substrate-free HfO₂ film with a thickness of 7 cation layers, cut parallel to the (101) plane of the polar Pca21 crystal, polar axis: c, adsorbates: none
functional: r2SCAN on r2SCAN+rVV10 geometries
remark: not checked against measurements; it may have no barrier to the lower form; only metastable
vacuum level on the side the polarization points toward minus that on the opposite side: -2.32 eV